DFT results

Compound	Space group	System	Functional	Volume change [%]
RuCoSi4	R-3m	at a pressure of 20 GPa	DFT-r2SCAN	-8.329
MgZn3O4	P3m1	at a pressure of 6 GPa	DFT-PBEsol	-3.887
Ga2SbCl	P-6m2	at a pressure of 2 GPa	rev-vdW-DF2	-10.99
Cd3HgZn2Te6	P3m1	at a pressure of 3 GPa	DFT-PBE	-6.639
HfZr4O10	R-3m	at a pressure of 10 GPa	DFT-r2SCAN	-3.510
SiGe	P3m1	at a pressure of 2 GPa	DFT-PBEsol	-2.293
ZrNb5N6	R32	at a pressure of 6 GPa	DFT-PBEsol	-1.755
GeBi2S2Te2	I-4m2	at a pressure of 8 GPa	DFT-PBE	-12.64